With HSE12s, we obtain for ZrS2 [No. 186] an electron band mass of 0.67 mₑ.

Calculations on Ge2N2O [No. 44] (+2% isotropic strain within the (100) plane) with PBEsol yield an electron band mass of 0.33 mₑ.

With r2SCAN, we obtain for Na4TeO5 [No. 79] an electron band mass of 0.51 mₑ.

With r2SCAN, we obtain for Sr3Ga3Ge2TaO14 [P321] (+2% biaxial strain in the (0001) plane) an electron band mass of 0.43 mₑ.